BaSrAl8 (space group Cmmm) (ε_[100] = +0.8%, uniaxial) was studied in PBE, where its strain energy per atom equals 0.409 meV per atom and its axial stress under uniaxial loading (tensile positive) equals 0.718 GPa.
Within PBEsol, MgZnAl4O8 (space group F-43m) ((001) biaxial strain, ε∥ = +3.6%, ε⊥ = 0) is found to have a strain energy per atom of 30.92 meV per atom and an average in-plane stress (tensile positive) of 13.45 GPa.
Within PBEsol, Na4H3F (space group P4/mmm) (applied [110]–[001] shear of +2.25%) is found to have a strain energy per atom of 0.415 meV per atom and a shear stress τ of 0.523 GPa.
Within GFN1-xTB (tight binding), GeSi5N8 (space group Pm) (-1.5% biaxial strain in the (010) plane) is found to have a strain energy per atom of 6.345 meV per atom and an average in-plane stress (tensile positive) of -5.934 GPa.
Within PET-OMat-S (machine-learned potential), YGaAlN3 (space group Cm) (applied [001]–[100] shear of +3%) is found to have a strain energy per atom of 3.152 meV per atom and a shear stress τ of 2.579 GPa.
SnSi2O6 (space group C2/c) (under biaxial strain of -0.5% in the (100) plane) was studied in SevenNet-0 (machine-learned potential), where its strain energy per atom equals 0.412 meV per atom and its average in-plane stress (tensile positive) equals -1.043 GPa.
Within MACE-MPA-0 (machine-learned potential), LaCeCu2Sn2 (space group P-3m1) (under biaxial strain of +3% in the (11-20) plane) is found to have a strain energy per atom of 13.99 meV per atom and an average in-plane stress (tensile positive) of 2.903 GPa.
Within PET-OMAD-S (machine-learned potential), zinc-blende GaAs (space group F-43m) (-4.5% uniaxial strain along [111], other dimensions held) is found to have a strain energy per atom of 19.66 meV per atom and an axial stress under uniaxial loading (tensile positive) of -6.329 GPa.
Within LDA, CaMgHf2P4 (space group P4/mmm) (applied [110]–[001] shear of +2.25%) is found to have a strain energy per atom of 1.287 meV per atom and a shear stress τ of 1.023 GPa.
Mo3Al8 (space group C2/m) (ε_[010] = -1%, uniaxial) was studied in SevenNet-0 (machine-learned potential) (remark: doubtful: it relaxed to a cell whose proportions differ from the given one's by over 8%), where its strain energy per atom equals 0.126 meV per atom and its axial stress under uniaxial loading (tensile positive) equals -0.261 GPa.
In3GaAl2Sb6 (space group P3m1) (under biaxial strain of -0.5% in the (11-20) plane) was studied in PET-OMat-S (machine-learned potential), where its strain energy per atom equals 0.435 meV per atom and its average in-plane stress (tensile positive) equals -0.418 GPa.
Within PBEsol, HfZr3O8 (space group Pmm2) (ε_[010] = -1.6%, uniaxial) is found to have a strain energy per atom of 2.260 meV per atom and an axial stress under uniaxial loading (tensile positive) of -3.949 GPa.